Calculated properties

LuPdGa in No. 62 by r2SCAN meta-GGA -> formation energy per atom -0.92 eV per atom
CdSb2S4 in C2/m by r2SCAN+rVV10 -> formation energy per atom -0.43 eV per atom
YPdCd$_{2}$ in No. 63 by r2SCAN meta-GGA -> formation energy per atom -0.59 eV per atom
CaTi5O11 in P21/c by r2SCAN meta-GGA -> formation energy per atom -3.33 eV per atom
NaHgGe in No. 14 by DFT-LDA -> formation energy per atom -0.17 eV per atom
Ba$_{2}$NiWO$_{6}$ in No. 225 by r2SCAN+U -> formation energy per atom -2.62 eV per atom
WAl in No. 227 by r2SCAN meta-GGA -> formation energy per atom -0.07 eV per atom
AgIn8 in I4/mmm by DFT (PBEsol) -> formation energy per atom 0.02 eV per atom
chalcopyrite AgAlTe$_{2}$, no spin by r2SCAN+rVV10 -> formation energy per atom -0.40 eV per atom
Hf$_{2}$(CN$_{2}$)N$_{2}$ in No. 164 by r2SCANh -> formation energy per atom -1.30 eV per atom
Hf$_{4}$ON in No. 14 by r2SCAN+rVV10 -> formation energy per atom -1.67 eV per atom
CsAuSnSe$_{3}$ in No. 12 by r2SCAN+rVV10 -> formation energy per atom -0.69 eV per atom
Sr$_{8}$Cu$_{7}$MgF$_{32}$ in No. 71 by r2SCAN+U -> formation energy per atom -3.19 eV per atom
ScFe$_{6}$Al$_{6}$ in No. 71 by r2SCAN meta-GGA -> formation energy per atom -0.34 eV per atom
Zn$_{11}$Pb in No. 141 by r2SCAN meta-GGA -> formation energy per atom 0.03 eV per atom
Ca15Cu16FeO32 in I4/mmm by r2SCAN+U -> formation energy per atom -1.97 eV per atom